Calculated properties

1. Bi2MgF12 [P-1]: r²SCAN+rVV10 rms displacement of F along the a axis at 298 K 0.131 Å, rms displacement u$_{rms}$ of F along [010] at T = 298 K 0.131 Å, √⟨u_c²⟩ of F at 298 K 0.136 Å